MgY2S3 (P-3m1), neutral S vacancy (next to 3 Mg and 3 Y), 24-atom cell
functional: DFT (PBEsol)
density of states within about 0.4 eV of the Fermi level: 0.267 states/eV per atom

Mg3Y2Lu2Co2 (P2/m)
functional: AM05
density of states within about 0.4 eV of the Fermi level: 0.896 states/eV per atom

WSe3 (Cmcm, no. 63)
functional: BEEF-vdW
density of states within about 0.4 eV of the Fermi level: 0.486 states/eV per atom

SnAl4Pt3La2 (P-4m2, no. 115)
functional: rev-vdW-DF2
density of states within about 0.4 eV of the Fermi level: 0.583 states/eV per atom

ZrHf6C3N4 (C2/m, no. 12)
functional: mBEEF
density of states within about 0.4 eV of the Fermi level: 0.198 states/eV per atom

Ti5Ge3 (P63/mcm, no. 193)
functional: r²SCAN+SOC
density of states within about 0.4 eV of the Fermi level: 0.672 states/eV per atom

SnAg3Mg4 (R-3m, no. 166)
functional: optB88-vdW
density of states within about 0.4 eV of the Fermi level: 0.283 states/eV per atom

Te3As4 (R-3m, no. 166)
functional: DFT (LDA)
remark: doubtful
density of states within about 0.4 eV of the Fermi level: 0.244 states/eV per atom

α-Cu3V2O8 (P-1), Te substituting for V, 1 in 4
functional: DFT (PBEsol)
density of states within about 0.4 eV of the Fermi level: 0.342 states/eV per atom
spin polarisation near the Fermi level: -35.24 %
net spin moment of the cell: 2.958 μB
largest spin moment on one atom: 0.499 μB

Ge5Si9C2 (Pmm2)
functional: DFT (PBEsol)
density of states within about 0.4 eV of the Fermi level: 0.063 states/eV per atom

Y8As3Te4Se (R-3m, no. 166), neutral arsenic vacancy (VAs), cell size N_atoms = 32
functional: r²SCAN-L
density of states within about 0.4 eV of the Fermi level: 0.457 states/eV per atom

AuCaBa2 (P4/mmm, no. 123)
functional: DFT (r2SCAN)
density of states within about 0.4 eV of the Fermi level: 0.982 states/eV per atom